{"compound": "amorphous oxide with a metal composition of In:Ga:Zn = 2:3:1", "system": "Ga atom (neighbours O at 1.75, 1.78 and 1.83 Å; nearest metal Ga at 3.16 Å; 2.06 Å from the defect) at an O vacancy (charge +2; the missing O was bonded to 2 In and 1 Ga; nearest metals In at 1.7 Å, Ga at 2.1 Å, In at 2.5 Å, Ga at 2.8 Å and Zn at 3.0 Å)", "method": "LAK ΔSCF on r²SCAN geometries", "remark": "not checked against measurements; a learned potential made the glass; includes a lasting rearrangement of the glass; without the cell's charged background, about 0.2 eV higher per unit of positive charge", "Ga 2p BE shift vs. mean Ga BE of the defect-free film [eV]": 0.99}
{"compound": "ordered Hf0.5Zr0.5O2", "space_group": "Pc, monoclinic", "system": "tungsten–vacancy defect pair (W_Hf–v_O), polar orthorhombic phase, Hf and Zr in alternate (001) planes, charge +3, spin 1/2, on the O site with 2 Hf and 2 Zr at a mean 2.19 Å, about C1 symmetry, nucleus: O with 1 W at 1.81 Å, 1 Hf at 2.38 Å and 1 Zr at 2.40 Å, 1.81 Å from the atom with the most spin", "method": "HSE06", "isotropic hyperfine parameter a for ¹⁷O [MHz]": 4.12, "uniaxial hyperfine constant b of the oxygen-17 nucleus (A∥ = a + 2b) [MHz]": -2.25, "Voronoi spin population of the atom [electrons]": -0.010, "PAW-sphere s spin population of the atom [electrons]": -0.001, "integrated p spin density inside the atomic PAW sphere [electrons]": -0.027}
{"compound": "wurtzite zinc oxide", "space_group": "P63mc, hexagonal", "system": "copper–nitrogen defect pair (Cu_Zn–N_O), charge -1, spin 1/2, about C3v symmetry, nucleus: Cu with 1 N at 1.87 Å and 3 O at 2.04 Å, part of the defect and with the most spin", "method": "r²SCAN on HSE06 geometries", "remark": "not checked against measurements", "CQ(⁶³Cu) [MHz]": -96.5}
{"compound": "layered hexagonal (held flat) AlN with Y on 8.33% of the cation sites", "system": "clamped to the wurtzite phase's (0001) plane at 0% biaxial strain, one quasi-random Al44Y4N48 cell", "method": "PBEsol", "remark": "not checked against measurements", "a [Å]": 3.174, "c lattice parameter [Å]": 4.505}
{"compound": "adsorbate-free hexagonal La2O3(0001)", "system": "surface O atom (bonded to 4 La; 0.8 Å below the adsorbate-free surface's top heavy atom) beside reacted XeF2 (split into Xe (on La) and 2 × F (on La)), surface coverage 0.83 nm⁻²", "method": "HSE06 ΔSCF on r²SCAN+rVV10 geometries", "remark": "its lab check passed, but had no case like this; other products may be lower; a little less sure, as it converged slowly", "O 1s binding energy (referenced to the vacuum level of the adsorbate-free surface, calibrated to one measured line) [eV]": 533.27}
{"compound": "pristine (111) facet of Ni", "system": "ordered monolayer of the carboxylic acid C7HF5O2 (R-COOH → RCOO* + ½ H2, R = pentafluorophenyl), surface density 3.85 molecules per nm², 2 in each cell", "method": "BEEF-vdW on rev-vdW-DF2 geometries", "remark": "not checked against measurements", "per-molecule reaction energy ΔEr (from the uncoated surface and gaseous reactant, ΔEr < 0 favorable) [eV]": -1.10, "Φ_bare [eV]": 5.28}
{"compound": "O interstitial in amorphous In-Zn-O (In:Zn = 5:1)", "system": "site hosting a peroxide (O–O) dimer at q = 0, O neighbours Zn at 2.02, 2.04 Å and In at 2.26 Å, partner O neighbours In at 2.14, 2.15 Å", "method": "HSE06 (relaxed in HSE06)", "remark": "a learned potential made the glass; not checked against measurements, and a related check on crystals missed; the RPA puts such levels lower in energy; one site in one model; includes a lasting rearrangement of the glass", "transition level (-2/0) below Ec [eV]": 0.55}
{"compound": "third transition state in the aqueous cleavage of the Ga-O bond of Ga(OH)2(H2O)-OSi(OH)3 (a cluster model of a silicate of Ga) by HF with H3O⁺", "system": "3 further explicit waters, etchant at 1 mol/L, its parts already together, a path on which the metal first binds the new group; at this point: Ga-O breaks", "method": "B3LYP-D4/C-PCM", "magnitude of the unstable-mode frequency [cm-1]": 64}
{"compound": "vacancy-compensated Ga-doped Pca2₁ ZrO2, Ga on 6.25% of cation sites and vacancies on 1.56% of O sites", "system": "in-plane cell vectors of the polar phase's (001) plane scaled by -3% biaxial strain, own orientation of lowest energy, one special quasi-random Zr30Ga2O63 cell", "method": "r2SCAN", "remark": "not checked against measurements", "ΔE relative to the polar Pca2_1 film [meV per formula unit]": -53.9}
{"compound": "interstitial H in amorphous In-Al oxide (In:Al = 2:1)", "system": "charge -1, with H bonded to In at 1.85 Å, In at 2.20 Å, In at 2.36 Å, and 2.43 Å from the nearest O", "method": "r2SCAN", "remark": "a learned potential made the glass; this method's wavenumbers just missed their lab check", "harmonic ν_max of H [cm-1]": 1404, "q_Bader(H) [e]": -0.47}
{"compound": "ordered In0.25Al0.75P", "space_group": "P-43m, cubic", "system": "hydrogen atom occupying a phosphorus lattice site, ordered alloy", "method": "DD-RSH-CAM", "d_min(H–Al), q = -2 [Å]": 1.59, "H off-site displacement, q = -2 [Å]": 1.08}
{"compound": "β-ZrF4(100) with one added ZrF4 unit", "system": "reaction Zr(OH)* + 3 F* → ZrF3(OH)(g) at the added Zr atom (originally bonded to 6 F), surface unit cell of 1.54 nm²", "method": "RPBE//r²SCAN+rVV10", "remark": "not checked against measurements", "ΔE_des of the etch product [eV]": -0.53}
{"compound": "a-Al2O3 (7.2 OH/nm²)", "system": "Zr atom (in C8H25N4Zr; bonded to 4 N, and to 2 O of the surface) of reacted Zr(NMe2)4 (turned into C8H25N4Zr (with H from the slab, on O)), surface coverage 0.45 nm⁻²", "method": "HSE06 ΔSCF on r²SCAN+rVV10 geometries", "remark": "its lab check passed, but had no case like this; one small patch, and a learned potential made the glass; the surface is metastable, as it has a lower form; its calibration, in a metal, may not carry over; other products may be lower; less sure for a transition metal in a compound", "Zr 3d5/2 binding energy (referenced to the vacuum level of the adsorbate-free surface, calibrated to one measured line) [eV]": 185.39}
{"compound": "S-doped BAs (F-43m, 3.12% of As sites substituted, 1.1×10²¹ cm⁻³)", "system": "non-SOC calculation, ordered array of neutral impurities, host at its undoped r2SCAN lattice constants", "method": "LAK on r²SCAN geometries", "remark": "not checked against measurements", "impurity potential seen by electrons 0.01 eV from EC at a crystal momentum transfer of 0.66 Å⁻¹ (rms matrix element × V_cell) [eV Å³]": 22}
{"compound": "elementary step Co(CO)3(NO)* → Co(CO)2(NO)* + CO* on CoSi2(110) with mixed Co/Si termination", "method": "RPBE//rev-vdW-DF2", "remark": "a bond is so stretched that an adsorbate may be little more than its pieces; a ligand is bound by another atom than usual; the barrier may be far too high, as the path may not begin at the reactant's lowest pose; it probably has a faster way to split; the saddle is mainly another motion than the bond's breaking", "forward barrier Ea,fwd, referenced to the adsorbed reactant [eV]": 0.67}
{"compound": "In–P bond scission in In(OH)2(H2O)-PH2, a molecular model of InP, via acidic hydrolysis with H3O⁺ in water", "system": "hydrolysis route, +1 explicit H2O, 1 M etchant", "method": "ωB97M-V/SMD//B3LYP-D4", "remark": "this method missed its lab check; the metal has fewer neighbors than in many solids, so may react far more easily than its film; the metal may hold too few waters; with so few waters the barrier may be far off; ωB97M-V's barriers on metals are below measured ones", "in vacuo electronic energy contribution to the free energy of activation at 25 °C [kJ mol⁻¹]": 115.4, "continuum solvation correction ΔΔG_solv to the free-energy barrier at 25 °C [kJ mol⁻¹]": -7.0, "ΔZPVE term in ΔG‡ (25 °C) [kJ mol⁻¹]": -7.6, "thermal enthalpy contribution to the Gibbs free energy of activation at 25 °C [kJ mol⁻¹]": -8.7, "ΔG‡ − ΔH‡ at 25 °C (entropic term, −TΔS‡) [kJ mol⁻¹]": 19.6}